DFT results

## VMn3Sn2C2 (space group P3m1), on the lattice of VMn3Ga2C2
HSE06 results
density of states within about 0.2 eV of the Fermi energy: 0.310 states/eV per atom
spin polarization around the Fermi energy: -8.30 %
maximum atom-resolved spin moment: 3.243 Bohr magnetons

## orthorhombic Sn$_2$Pb$_3$Si$_3$ (space group Cmm2), under biaxial strain of +0.5% in the (001) plane
HSE06 results
calculated bandgap: 0.0 eV

## monoclinic Cd$_3$HgSe$_3$Te (space group Cm)
HSE06 results
average distance from Se to its 4 nearest neighbors: 2.681 Å

## hexagonal SrLiBi (space group P$\bar{6}$m2)
HSE06 results
lowest optical phonon frequency at Γ (imaginary shown as negative): 76.98 cm^-1

## tetragonal SrCuIrGe$_2$ (space group I$\bar{4}$m2)
HSE06 results
average volume per atom: 19 A^3/atom

## orthorhombic ZrSc$_2$Pt$_3$Pd$_3$In$_3$ (space group Imm2)
r2SCAN results
lowest optical phonon frequency at Γ (imaginary shown as negative): 24.61 cm^-1

## tetragonal TaNi$_2$Ag (space group P4/mmm), at the lattice parameters of VNi$_2$Ag
MACE-MPA-0 (machine-learned potential) results
lowest optical phonon frequency at Γ (imaginary shown as negative): 91.53 cm^-1

## RbK4AuAs2 (space group R-3m, no. 166)
r2SCAN results
remark: doubtful
directionally averaged hole effective mass (harmonic mean): 0.936 m_0

## rhombohedral K$_3$Au$_3$P$_2$ (space group R$\bar{3}$m)
r2SCAN+D4 results
ε(0): 13

## orthorhombic K$_3$H$_2$F (space group Immm), P = 4.5 GPa
LDA results
average volume per atom: 16 A^3/atom

## trigonal Mg$_2$HgZn$_5$Se$_8$ (space group P3m1), [11$\bar{2}$0] axis strained uniaxially by -1.5%
SevenNet-0 (machine-learned potential) results
elastic strain energy: 0.884 meV/atom
σ (uniaxial, tension positive): -0.752 GPa

## TeS2 (space group R-3m), -2% biaxial strain in the (0001) plane
LDA results
average volume per atom: 23 A^3/atom